{"compound": "interstitial H near the interface of GeO2 on Ge(110)", "system": "0.9 Å into the amorphous GeO2 from interface 2, bonded to 1 O at charge +1, bonded to 1 O at charge -1", "method": "r²SCAN", "remark": "one site in one model; one charge is only metastable; the H stays a proton, with its electrons on the stack's own atoms; the same calculation in HSE06 missed its lab check", "energy of the +1/0 charge transition level above the valence-band maximum of germanium [eV]": 0.54}